Calculated properties

1. RbPbI2Br (space group P4/mmm), at 2 GPa: optB88-vdW computed E_gap 0.98 eV
2. BiSbSe2I2 (space group Pmn21), -2.25% biaxial strain in the (010) plane: HSE06@PBE computed E_gap 1.96 eV
3. tetragonal WMgZn2O6 (space group I4/m, tetragonal): LDA+U (remark: without LO-TO splitting) ω_max(Γ) 1002 cm⁻¹
4. hexagonal Ru3Hf3As2P (space group P-6, hexagonal), +3% equibiaxial strain in (11-20), other strain components zero: DFT-PBEsol D(E) averaged from about 0.2 eV below to about 0.2 eV above EF 0.563 states/eV per atom, mean in-plane stress σ∥ (positive = tensile) 12.80 GPa
5. orthorhombic NiPtGeSi (space group Pmn21, orthorhombic): DFT-PBEsol average volume per atom 14.1 Å3/atom
6. monoclinic Ni2PtFe3 (space group C2/m, monoclinic), (001) plane strained biaxially by +3%: WC computed E_gap 0.00 eV
7. α-titanium (space group P63/mmc, hexagonal): spline MEAM (force field) elastic stiffness c44 55.00 GPa; vs expt.: C44 = 47 GPa (hexagonal, single crystal, 298 K)
8. orthorhombic PdPt3Co4 (space group Pmmm, orthorhombic), pressure: 8 GPa: DFT-PBEsol d_max from Co to its first coordination shell 2.631 Å, volume change -3.034 %